- CaGaGe (P63/mmc, No. 194): phonons alone in PBEsol, at 300 K electron mean free path at 300 K 8.2 nm
- CaGe2O5 (P-1, No. 2), temperature: 300, grain: 20: Boltzmann equation in PBEsol mean κL at 300 K (BTE, PBEsol) 6.36 W m-1 K-1, smallest eigenvalue of κ_lat (PBEsol, phonon BTE, T = 300 K) 5.36 W m-1 K-1, lattice thermal conductivity anisotropy κ_max/κ_min at 300 K (PBEsol, BTE) 1.41, average fractional linewidth Γ/ω at T = 300 K from the phonon BTE with PBEsol force constants 1.91 %, coherence fraction κC/κL at 300 K (PBEsol, BTE) 8.38 %, mean phonon thermal conductivity κph at 300 K and 20 nm grain size from the Boltzmann transport equation with PBEsol force constants 3.24 W m-1 K-1
- gamma-InSe (R3m): Boltzmann equation in r2SCAN+rVV10 relative coherence contribution to the lattice thermal conductivity at 300 K (BTE, r2SCAN) 0.41 %, anisotropy factor κ_lat(max)/κ_lat(min) at T = 300 K from the BTE with the r2SCAN meta-GGA 7.07, 300 K lattice thermal conductivity (LTC) in the lowest-κ direction from r2SCAN Boltzmann transport calculations 1.62 W m-1 K-1, average phonon broadening relative to mode frequency at 300 K from the BTE with the r2SCAN functional 0.90 %, direction-averaged lattice thermal conductivity κL at 300 K from dispersion-corrected r2SCAN 8.17 W m-1 K-1; vs observed: thermal conductivity = 0.76 W/(m K) (γ, along c)
- MnSn4 (I4/mmm, No. 139): r2SCAN+rVV10 energy width of the hyperbolic regime 0.00 eV, C* 1, CIELAB L* 83, colour coordinate a* 0.00, b* 1, smallest principal plasma frequency ħω_p 6.19 eV